crystal	symmetry	theory	result
BaGe₂Ir₂	No. 70	DFT-HSE06	theoretical band-gap energy 0.00 eV
AsCuZr₂	No. 38	DFT-r2SCAN	E_form -0.81 eV atom⁻¹
C₁₅H₁₀N₂OS	No. 2	r²SCAN+rVV10	average volume of carbon atoms by Bader partitioning 10.2 Å³; average volume of hydrogen atoms by Bader partitioning 6.4 Å³; average volume of oxygen atoms by Bader partitioning 13.9 Å³; average volume of nitrogen atoms by Bader partitioning 19.3 Å³; average volume of sulfur atoms by Bader partitioning 25.4 Å³
C₁₀H₄S₄	No. 20	r²SCAN+rVV10	distance between the nearest carbon and hydrogen atoms 1.08 Å; minimum C–C interatomic distance 1.36 Å; distance between the nearest carbon and sulfur atoms 1.72 Å
Ni₂RaS₄	No. 11	DFT-r2SCAN	electric field gradient V_zz at Ra 9.37 ×10²¹ V/m²; (V_xx − V_yy)/V_zz at the Ra site 0.48
Bi₃CoZr₅	No. 193	DFT-r2SCAN	Zr 4d PDOS per atom integrated over occupied states 3.3; E_F-referenced center of mass of the occupied Zr 4d partial DOS -1.97 eV; Co 3d PDOS per atom integrated over occupied states 7.8; E_F-referenced center of mass of the occupied Co 3d partial DOS -2.21 eV; Bi 6s PDOS per atom integrated over occupied states 1.6; E_F-referenced center of mass of the occupied Bi 6s partial DOS -11.83 eV
LaNbNi₂Sn₂	No. 31	DFT-r2SCAN	mean atomic volume 20.9 Å3/atom
KAuS5	Ibam	DFT-r2SCAN	CBM effective mass 1.00 m0
(O2)Bi2F6	Cmce	r²SCAN+rVV10 shifted to the HSE06 gap	refractive index n_a at 589 nm 1.72; index of refraction along b at a wavelength of 589 nm 1.67; refractive index along the c axis at 589 nm 1.77
C9H12O4	P1	r²SCAN+rVV10	⟨q_Bader⟩(C) 0.39 e; ⟨q_Bader⟩(H) 0.10 e; ⟨q_Bader⟩(O) -1.17 e
AlCuPtZn	No. 216	DFT-r2SCAN	λ_dip (reflectance) 500 nm; reflectivity at the bottom of the spectral dip 26 %
AgBaP	No. 187	r²SCAN+rVV10 shifted to the HSE06 gap	long-wavelength refractive index 3.20; optical permittivity ε_opt 10.2; n(589 nm) 4.01; long-wavelength birefringence 0.525; optical birefringence at 589 nm 0.837; photon energy at which the direct absorption coefficient reaches 1 μm⁻¹ 1.44 eV